Relaxed structures from a DFT study of gaseous WCl5(py); name: pentachloro(pyridine)tungsten

They can include metastable forms and fragments. An ion may have rearranged or come apart. Learned potentials proposed many of the starting structures.

The neutral form of WCl5(py) (5 C, 5 Cl, 5 H, 1 N and 1 W atoms, doublet), relaxed in ωB97X-D3(BJ):
17
pbc="F F F"
W 0.929 2.202 0.304
Cl 2.865 1.066 -0.082
Cl -1.271 2.712 0.604
Cl 0.71 2.573 -1.979
Cl 1.796 4.268 0.589
Cl 1.122 1.771 2.579
C 0.433 -0.889 0.81
C -0.08 -2.172 0.668
C -1.019 -2.416 -0.334
C -1.409 -1.36 -1.156
C -0.851 -0.105 -0.947
N 0.053 0.124 0.017
H 1.167 -0.651 1.58
H 0.258 -2.963 1.34
H -1.44 -3.415 -0.472
H -2.138 -1.497 -1.956
H -1.124 0.75 -1.566

The cation of WCl5(py) (5 C, 5 Cl, 5 H, 1 N and 1 W atoms, charge +1, singlet), relaxed in ωB97X-D3(BJ):
17
pbc="F F F"
W -2.25 -0.289 -0.904
Cl -1.711 -2.473 -0.879
Cl -2.325 1.954 -0.744
Cl -1.207 -0.066 -2.886
Cl -4.275 -0.546 -1.719
Cl -2.827 -0.45 1.264
C 0.078 0.806 0.983
C 1.34 0.997 1.524
C 2.423 0.312 0.973
C 2.192 -0.544 -0.103
C 0.901 -0.682 -0.589
N -0.145 -0.02 -0.058
H -0.785 1.329 1.395
H 1.462 1.679 2.367
H 3.43 0.442 1.378
H 3.003 -1.105 -0.573
H 0.695 -1.344 -1.429

The anion of WCl5(py) (5 C, 5 Cl, 5 H, 1 N and 1 W atoms, charge -1, triplet), relaxed in ωB97X-D3(BJ):
17
pbc="F F F"
W -0.21 1.313 1.949
Cl 1.851 2.307 1.348
Cl -2.247 0.176 2.344
Cl 0.957 -0.406 3.079
Cl -0.422 2.631 3.895
Cl -1.359 2.889 0.61
C 1.159 -0.506 -0.198
C 1.324 -1.287 -1.338
C 0.236 -1.474 -2.191
C -0.978 -0.87 -1.865
C -1.06 -0.105 -0.706
N -0.011 0.071 0.109
H 1.974 -0.326 0.504
H 2.297 -1.737 -1.545
H 0.334 -2.081 -3.096
H -1.861 -0.985 -2.497
H -1.983 0.389 -0.402

The neutral form of WCl4(py) (5 C, 4 Cl, 5 H, 1 N and 1 W atoms, triplet), relaxed in ωB97X-D3(BJ):
16
pbc="F F F"
W 0.111 -1.488 -2.053
Cl -0.582 -3.087 -0.602
Cl -1.402 -0.011 -2.873
Cl 0.025 -2.873 -3.895
Cl 2.331 -1.069 -2.289
C -1.089 -0.006 0.395
C -1.25 0.785 1.524
C -0.144 1.464 2.034
C 1.08 1.32 1.386
C 1.156 0.508 0.259
N 0.093 -0.146 -0.23
H -1.931 -0.552 -0.032
H -2.234 0.862 1.991
H -0.236 2.095 2.922
H 1.978 1.83 1.741
H 2.095 0.368 -0.277

The cation of WCl4(py) (5 C, 4 Cl, 5 H, 1 N and 1 W atoms, charge +1, doublet), relaxed in ωB97X-D3(BJ):
16
pbc="F F F"
W 2.034 1.484 0.162
Cl 0.551 3.119 0.138
Cl 3.784 2.835 0.478
Cl 2.711 0.844 -1.847
Cl 2.546 0.139 1.836
C -0.65 0.2 0.963
C -1.791 -0.582 0.979
C -2.027 -1.452 -0.09
C -1.103 -1.5 -1.131
C 0.02 -0.683 -1.075
N 0.246 0.156 -0.048
H -0.437 0.889 1.783
H -2.484 -0.508 1.82
H -2.92 -2.082 -0.107
H -1.241 -2.162 -1.988
H 0.76 -0.697 -1.874

The anion of WCl4(py) (5 C, 4 Cl, 5 H, 1 N and 1 W atoms, charge -1, quartet), relaxed in ωB97X-D3(BJ):
16
pbc="F F F"
W -0.621 -1.153 -2.079
Cl -2.806 -1.807 -1.319
Cl -1.575 0.8 -3.109
Cl 1.462 -0.695 -3.19
Cl 0.23 -3.294 -1.389
C 0.496 1.027 -0.379
C 0.859 1.703 0.778
C 0.603 1.12 2.021
C -0.013 -0.133 2.055
C -0.351 -0.758 0.863
N -0.1 -0.184 -0.334
H 0.667 1.427 -1.379
H 1.339 2.681 0.694
H 0.88 1.633 2.947
H -0.236 -0.633 3
H -0.833 -1.735 0.821
